Computed values

According to r²SCAN+rVV10, the (130) surface plane of zirconium trisulfide (ZrS₃) (Cmcm, No. 63) (S termination above S and ZrS) has a calculated surface band gap of 1.26 eV.
According to r2SCAN, the (100) surface of cubic LaAlO3 (Pm-3m) (ending in half a plane of LaO over AlO2) has a calculated surface band gap of 3.03 eV.
According to r²SCAN+rVV10, the (10-11) surface of CaAl2Si2-type BaMg2As2 (P-3m1) (ending in Mg over As) has a calculated surface band gap of 1.40 eV.
At the r²SCAN+rVV10 level, the (001) surface of MgCdTe2 (P-4m2) (ending in half a plane of Cd over Te) shows a calculated surface band gap of 2.01 eV.
According to r²SCAN+U, a (0001)-oriented BaSrFe₄O₈ surface (P-31m, No. 162) (a half layer of BaO₂ termination above 2 Fe) has a calculated surface band gap of 1.22 eV.
According to r²SCAN+rVV10, the (100) surface plane of sodium tetraiodoaluminate (NaAlI₄) (Pnma, No. 62) (2 I termination above Na) has a calculated surface band gap of 3.95 eV.
According to r²SCAN+rVV10, the (011) surface plane of cesium copper tribromide (CsCuBr₃) (C222₁, No. 20) (a half layer of Br termination above CuBr) has a calculated surface band gap of 0.58 eV.
According to r2SCAN, a (101)-oriented Ag₄Bi₂O₅ surface (Pnna, No. 52) (BiO termination above O) has a calculated surface band gap of 1.88 eV.
According to r²SCAN+U, a (-112)-oriented triclinic perovskite bismuth nickelate surface (a half layer of O termination above a half layer of O, 2 O and O) has a calculated surface band gap of 0.71 eV.
At the r²SCAN+rVV10 level, a (0001)-oriented W₃Se₄S₂ surface (P-6m2, No. 187) (Se termination above W, Se and S) shows a calculated surface band gap of 0.75 eV.
According to r²SCAN+rVV10, the (10-1) surface of Er(OH)2Cl (P21/m) (ending in Cl (out of OCl) over Er, O (out of OCl) and H) (remark: 4f levels left out) has a calculated surface band gap of 4.80 eV.
At the r2SCAN level, a (20-1)-oriented Li₄Ca₂MgSi₂N₆ surface (C2/m, No. 12) (Li₂Si termination above 2 N) shows a calculated surface band gap of 2.35 eV.
At the r²SCAN+rVV10 level, a (101)-oriented TiSnS₃ surface (Pnma, No. 62) (Sn termination above S and S) shows a calculated surface band gap of 0.25 eV.
According to r²SCAN+rVV10, a (110)-oriented Pb₃SnTe₄ surface (Pm-3m, No. 221) (a half layer of Pb₂Te₂ termination above PbSnTe₂) has a calculated surface band gap of 0.20 eV.
According to r²SCAN+rVV10, a (010)-oriented C₄H₇InO₅ surface (Cmcm, No. 63) (2 H (out of C₂H₂) termination above 2 C (out of C₂H₂), 4 H, H, 2 C, 4 O, O, 2 H (out of C₂H₂), 2 In, 2 C (out of C₂H₂) and 4 H) has a calculated surface band gap of 5.07 eV.
At the r²SCAN+rVV10 level, a (10-1)-oriented Cs₆GaSb₃ surface (P2₁/m, No. 11) (Cs termination above Cs and Ga) shows a calculated surface band gap of 0.85 eV.
According to r2SCAN, a (010)-oriented Sr₃Al₂N₄ surface (Pnna, No. 52) (a half layer of SrAl termination above N) has a calculated surface band gap of 0.66 eV.
According to r2SCAN, the (110) surface of DyPtSb (F-43m) (ending in DyPtSb over DyPtSb) (remark: 4f levels left out) has a calculated surface band gap of 0.00 eV.
According to r2SCAN, a (111)-oriented spinel tin nitride surface (a half layer of Sn termination above Sn and 3 N) has a calculated surface band gap of 0.00 eV.
According to r²SCAN+rVV10, a (100)-oriented ordered Hg₀.₇₅Zn₀.₂₅S surface (P-43m, No. 215) (a half layer of Hg termination above 2 S) has a calculated surface band gap of 0.40 eV.
At the r²SCAN+U level, the (31-1) surface of InVF4 (C2/c) (ending in F over F and F) shows a calculated surface band gap of 1.06 eV.
According to r2SCAN, a (010)-oriented Mg₂GaSbN₄ surface (Pmn2₁, No. 31) (Mg₂N₂ termination above GaSbN₂) has a calculated surface band gap of 1.74 eV.
At the r²SCAN+rVV10 level, a (10-14)-oriented ordered Sr₀.₅Ca₀.₅Te surface (R-3m, No. 166) (SrCaTe₂ termination above SrCaTe₂) shows a calculated surface band gap of 1.96 eV.
According to r2SCAN, a (112)-oriented Rb₂Co₃S₄ surface (Ibam, No. 72) (S termination above Rb) has a calculated surface band gap of 0.79 eV.